LuBi2O4Cl (P4/mmm)
functional: rev-vdW-DF2
net magnetization: 0.0 μB per atom

CuMg2GaSe4 (I-42m)
functional: r²SCAN
net magnetization: 0.0 μB per atom

ZrNiIr (P63/mmc)
functional: r²SCAN
net magnetization: 0.0 μB per atom

Na6Ag7 (R-3m)
functional: optB88-vdW
net magnetization: 0.0 μB per atom

AlB2-type HfB2 (P6/mmm)
functional: r2SCAN+rVV10
net magnetization: 0.0 μB per atom

Ho3GeSe2 (Immm)
functional: r²SCAN
remark: 4f moments left out
net magnetization: 0.0 μB per atom

SrGeO4H2 (I-42d)
functional: r²SCAN
net magnetization: 0.0 μB per atom

cadmium silicon diphosphide chalcopyrite
functional: HSE
net magnetization: 0.0 μB per atom

Ta3AlC2 MAX phase
functional: rev-vdW-DF2
net magnetization: 0.0 μB per atom

BaCuGa (P63/mmc)
functional: r²SCAN
remark: the magnetic order is undecided
net magnetization: 0.0 μB per atom

La2ZnSb4 (P-4m2)
functional: r2SCAN+rVV10
net magnetization: 0.0 μB per atom

Sc3AsSe2 (Immm)
functional: r²SCAN
net magnetization: 0.0 μB per atom